Computed values

amorphous InGaZnO4 generated with a cooling rate of 270 K/ps, O atom (bonded to 2 Ga and 1 Zn; 3.63 Å from the defect) at interstitial H (charge -1; as a hydroxyl; nearest metals Ga at 2.2 Å, Ga at 2.3 Å, Ga at 2.6 Å, Zn at 2.7 Å and Ga at 2.8 Å) by LAK on r²SCAN geometries (remark: such values missed their lab check; a learned potential made the glass; metals trap two of the electrons, and in HSE06 such forms are almost never as stable as charge +1; includes a lasting rearrangement of the glass) → C_Q (e²qQ/h) of ¹⁷O 3.61 MHz